DFT results

monoclinic Sc2BN3 [C2/m, monoclinic]
functional: PBE
E_f: -1.07 eV atom⁻¹

tetragonal Ba2PbSnCl8 [P4mm, tetragonal]
functional: PBE+D3(BJ)
E_f: -1.89 eV atom⁻¹